DFT results

a single Ir adatom on Co(0001) under 1.5% of biaxial compression by RPBE -> distance to the nearest Co atom (at the easiest hop's saddle) 2.32 Å, height above the clean surface's outermost atom (at the easiest hop's saddle) 1.85 Å, Bader charge (at the easiest hop's saddle) -0.45 e, magnitude of its Hirshfeld spin moment (at the easiest hop's saddle) 1.44 μB
isolated Co adatom on 2 ML of pseudomorphic Co on Cu(100) by PBEsol (remark: the added element's arrangement is assumed) -> distance to the nearest Co atom (at its lowest site) 2.30 Å, height above the clean surface's outermost atom (at its lowest site) 1.50 Å, Bader charge (at its lowest site) -0.01 e, magnitude of its Hirshfeld spin moment (at its lowest site) 2.10 μB